DFT results

F-decorated O vacancy near the interface of amorphous SiO2 on amorphous InGaZnO4 (interface model 2), 3.4 Å into the amorphous InGaZnO4 from interface 2
functional: HISS
remark: one site in one model; includes a wider rearrangement of the stack; a lower structure may be missing; not checked against measurements
energy required to remove the F atom to a free atom, with the Fermi level at the VBM of amorphous InGaZnO4: 2.97 eV
energy gain on capture of a free F atom (positive if bound), Fermi level at the centre of the a-InGaZnO4 gap: 4.74 eV

monoclinic hafnium oxide, titanium replacing hafnium, net spin 0 μB at charge 0 and 1 μB at charge -1
functional: r2SCAN + one-dimensional multiphonon theory with HSE06 coupling
remark: from an extrapolated curve; such values missed their lab check badly, and real capture can be far faster
direct multiphonon electron capture cross-section at 300 K, charge state 0: 6.9e-15 cm²

amorphous In-Ga-Zn oxide (In:Ga:Zn = 1:3:2), In atom (bonded to 5 O; 3.80 Å from the defect) at an O vacancy holding one H (charge +1; as H on metal; the missing O was bonded to 2 In, 1 Ga and 1 Zn; nearest metals Ga at 1.7 Å, In at 2.1 Å, In at 2.6 Å, Zn at 2.6 Å and Ga at 3.7 Å)
functional: LAK on r2SCAN geometries
remark: such values missed their lab check, which had only other elements; a learned potential made the glass; the sign means little, as η is near 1
C_Q(¹¹⁵In): -256 MHz

bare TiN(100), reaction MoCl5 → MoCl4* + Cl* at a full inhibitor layer of benzotriazole (bound by benzotriazole → C6H4N3* + ½ H2; 5.0 per nm²), 1.78 nm² cell
functional: rev-vdW-DF2//r2SCAN+rVV10
remark: not checked against measurements; from a constrained structure, not a true saddle; its electronic state is in doubt; the adsorbed precursor is ionized, so this holds only at about one per cell
reaction barrier from the adsorbed state: 4.86 eV

S at the coincidence interface of Mo(001) with TiN(001), one solute atom per 0.79 nm², matched at 8:9 surface cells, rotated by 45°, TiN strained by -0.7% and -0.7%
functional: DFT (r2SCAN)
remark: this method missed its lab check; an idealized interface, with no sites tried inside the TiN
free-surface minus interface segregation energy per solute atom (Rice-Wang, negative = embrittling), with the solute on the TiN fracture surface: 0.26 eV
change in interfacial work of separation ΔW_sep per area, solute on the TiN side after fracture: 0.05 J m-2

amorphous oxide of Ga and Zn in the atomic ratio 1:5, Zn atom (neighbours O at 1.96, 1.97, 1.98 and 2.05 Å; H at 1.84 Å; nearest metal Zn at 2.89 Å; 1.84 Å from the defect) at interstitial H (charge 0; as H on metal; nearest metals Zn at 1.8 Å, Zn at 1.8 Å, Zn at 2.7 Å, Zn at 2.9 Å and Zn at 2.9 Å)
functional: DFT (r2SCAN)
remark: a learned potential made the glass; the isotropic part lacks core polarization; this form is never the stable one in HSE06
⁶⁷Zn isotropic hf coupling: -42.1 MHz
smallest-magnitude principal value of the ⁶⁷Zn hyperfine tensor: -26.4 MHz
intermediate-magnitude ⁶⁷Zn A-tensor principal component: -48.9 MHz
principal value of A(⁶⁷Zn) with the largest magnitude: -50.9 MHz

the gas-phase protolysis ZrCl4 + HCOOH → Zr(HCOO)Cl3 + HCl
functional: collision-limit rate theory on r2SCAN-D4//ωB97X-D3(BJ)
remark: the same calculation in ωB97M-V missed its lab check on rates; no saddle was found, and the real rate may be far lower
decadic logarithm of an upper limit on the reaction rate constant in cm³ per molecule per second at 100 °C in the high-pressure limit: -10.1
decadic logarithm of an upper limit on the reaction rate constant in cm³ per molecule per second at 200 °C in the high-pressure limit: -10.0
decadic logarithm of an upper limit on the reaction rate constant in cm³ per molecule per second at 300 °C in the high-pressure limit: -10.0
decadic logarithm of an upper limit on the reaction rate constant in cm³ per molecule per second at 400 °C in the high-pressure limit: -9.9

palladosilicide (palladium silicide), r2SCAN structure
functional: LAK + Boltzmann transport with a constant mean free path
remark: the same calculation in r2SCAN missed its lab check; the mean Hall coefficient's sign depends on the scattering that is assumed
ordinary Hall coefficient R0 at 295 K in a weak field parallel to a (negative for electron-like carriers): 5.69 ×10⁻¹⁰ m³/C
ordinary weak-field Hall coefficient at 295 K with the field along the c axis (negative for electron-like carriers): -4.85 ×10⁻¹⁰ m³/C
low-field ordinary Hall constant at 295 K, averaged over field directions (positive if hole-like): 2.18 ×10⁻¹⁰ m³/C

pristine NiAl (110) facet, I atom (bonded to Si, and to Ni of the surface) of intact adsorbed SiI4, coverage 1.08 per nm²
functional: r2SCAN on r2SCAN+rVV10 geometries
remark: at best metastable, as a reacted form is lower
ground-state q_Bader(I): -0.30 e
Bader atomic charge q(I) in the core-hole final state, hole charge counted: 0.01 e
core-hole-induced increase in the adsorbate's Bader electron count (overestimates CT): 0.82

amorphous oxide of In and Ga in the atomic ratio 1:2, Ga atom (neighbours O at 1.82, 1.82, 1.88 and 1.89 Å; nearest metal Ga at 3.05 Å), defect-free, quenched sample 1
functional: r2SCAN ΔSCF
remark: not checked against measurements; a learned potential made the glass
ΔEB(Ga 2p) with respect to the pristine-film Ga average: 0.11 eV

gas-phase reaction AuMe(CO) → AuMe + CO
functional: r2SCAN-D4//PBE0-D3(BJ)
remark: this method missed its lab check
bond dissociation energy at 298 K (as an enthalpy): 161.7 kJ/mol

amorphous Si3N4 surface with 4.3 NH2 nm⁻² and 4.3 NH nm⁻², reaction [C5H7O2]* + MoO2Br2 → Br* + [C5H7O2]MoO2Br at a full inhibitor layer of acetylacetone (enol) (bound by Hacac + NH2* → C5H7O2* + NH3; 3.4 per nm²), 1.16 nm² cell, gas at 10 Pa
functional: transition-state theory on rev-vdW-DF2//r2SCAN+rVV10
remark: not checked against measurements; a higher saddle may lie on the way; its edge-sharing tetrahedra may be unusually reactive; one patch of a glass that a learned potential made; the slab has a lower form; with estimated vibrations
log10(r_net / s⁻¹) per site at 250 °C, competing reactions neglected: -25.2
log10(r_net / s⁻¹) per site at 400 °C, competing reactions neglected: -19.7
log10(r_net / s⁻¹) per site at 550 °C, competing reactions neglected: -16.1

3C-SiC crystal (F-43m) with 1.5×10²¹ arsenic atoms per cubic centimeter incorporated on 3.12% of its carbon sites, periodic array of neutral dopants, at the undoped r2SCAN lattice, no spin-orbit coupling
functional: DFT (r2SCAN)
remark: not checked against measurements; the Fermi level is uncertain
Fermi level position with respect to the conduction band edge (EF − Ec): 0.576 eV

amorphous In-Ga-Zn oxide (In:Ga:Zn = 1:1:2), Zn atom (neighbours O at 2.03, 2.03, 2.07, 2.19 and 2.23 Å; H at 1.78 Å; nearest metal In at 3.13 Å; 1.78 Å from the defect) at interstitial H (charge 0; as H on metal; nearest metals Zn at 1.8 Å, Ga at 2.7 Å, Zn at 2.9 Å, In at 2.9 Å and In at 3.2 Å)
functional: HSE06 on r2SCAN geometries
remark: a learned potential made the glass; the structure isn't a minimum in HSE06; the isotropic part lacks core polarization; this form is never the stable one in HSE06
⁶⁷Zn isotropic hf coupling: 10.2 MHz
smallest-magnitude principal value of the ⁶⁷Zn hyperfine tensor: 0.8 MHz
intermediate-magnitude ⁶⁷Zn A-tensor principal component: -0.9 MHz
principal value of A(⁶⁷Zn) with the largest magnitude: 30.7 MHz

alpha-quartz SiO2 (P3221), Mg on Si's site next to Sn on Si's site, net spin 1 μB at charge +1 and 0 μB at charge 0
functional: DFT (r2SCAN)
remark: it has rearranged away from the named sites; the same atoms are lower as another defect; from an extrapolated curve; such barriers missed their lab check, and real ones can be far lower
height of the crossing point above the initial-state minimum in the configuration coordinate diagram, hole capture at q = 0: 0.05 eV
Marcus barrier for valence-band hole capture by the 0 charge state: 0.08 eV

isolated neutral F–Hg atom pair, lowest electronic state found, head-on collision, by centre-of-mass energy
functional: scalar-relativistic PBE0
remark: not checked against measurements
closest-approach distance at 1 eV: 1.637 Å
closest-approach distance at 3 eV: 1.549 Å
closest-approach distance at 10 eV: 1.391 Å
closest-approach distance at 30 eV: 1.200 Å
closest-approach distance at 100 eV: 0.956 Å
closest-approach distance at 300 eV: 0.732 Å

amorphous oxide of In and Zn in the atomic ratio 1:1, In atom (with a share of the trapped electrons; neighbours O at 2.11, 2.26 and 2.28 Å; nearest metal In at 3.06 Å; 1.67 Å from the defect) at an O vacancy (charge 0; the missing O was bonded to 4 In; nearest metals In at 1.7 Å, In at 2.2 Å, In at 2.3 Å, In at 2.6 Å and Zn at 3.1 Å)
functional: HSE06 on r2SCAN geometries
remark: such values missed their lab check, which had only other elements; a learned potential made the glass; includes a lasting rearrangement of the glass
C_Q(¹¹⁵In): 287 MHz
ηQ: 0.49

layer of atomically adsorbed nitrogen on the (010) face of NiSi terminated by Ni and Si (indexed with b < a < c), 1.16 nm² cell
functional: RPBE//rev-vdW-DF2
remark: not checked against measurements; the surface itself rearranges; the program warned about an electronic state
E_form per adsorbate (mean, 15.6 nm⁻², N2(g) reference): 0.19 eV

low-density a-InGaZnO4 containing one V_O, ρ = 5.53 g cm⁻³, 168-atom sample no. 5, Fermi level at the conduction band minimum, against ½O2
functional: DFT (r2SCAN)
remark: a learned potential made the glass; not checked against measurements; corrected for the glass's own relaxation
E_f + Em (lowest formation energy, long-range migration barrier), q = +2: 3.68 eV

reaction 2 Ru(dmbd)(CO)3(g) + Si3H8(g) → Ru2Si3(s) + 6 C2H2(g) + 6 CO(g) + 8 H2(g), dmbd: 2,3-dimethylbutadiene
functional: ωB97M(2) with measured sublimation enthalpies and rev-vdW-DF2's formation energy of the solid
remark: the same calculation in ωB97M-V missed its lab check
enthalpy of reaction at 298 K: 14.42 eV

Ti(N(CH3)2)Cl adsorbed on Si-terminated C54-TiSi2(111)
functional: rev-vdW-DF2
net atoms-in-molecules (AIM) charge of the adsorbate: 0.05 e
ΔWF on adsorption, 1.36 nm² per adsorbate: -0.17 eV
highest harmonic vibrational frequency of the adsorbate: 3015 cm^-1

hexagonal La2O3 (P-3m1), vacancy of O next to a vacancy of O, charge -3, spin 3/2, on the O site with 4 La at a mean 2.39 Å and the O site with 4 La at a mean 2.39 Å, about C2h symmetry, nucleus: O with 4 La at 2.34 to 2.44 Å, 4.65 Å from the atom with the most spin, mean of 4 alike
functional: r2SCAN on HSE06 geometries
remark: the ground state is unsure; the sign means little, as η is near 1
¹⁷O quadrupole coupling constant: -0.52 MHz

Al(CH3)3(a) + WCl5(a) → Al(CH3)3Cl(a) + WCl4(a) on a W(110) surface
functional: harmonic transition-state theory on r2SCAN+rVV10//rev-vdW-DF2
remark: the same calculation in rev-vdW-DF2 missed its lab check on barriers; a bond is so stretched that an adsorbate may be little more than its pieces; only an estimate, as no saddle converged
base-10 logarithm of the per-site reverse rate constant in s⁻¹ at 300 °C and unit coverages: 2.1

wurtzite-type ZnO with lithium substituted on 8.33% and scandium on 8.33% of the cation sites, stress-free, one quasi-random Zn40Li4Sc4O48 cell
functional: DFT (PBEsol)
remark: not checked against measurements
squared thickness-mode coupling factor k_t²: 8.1 %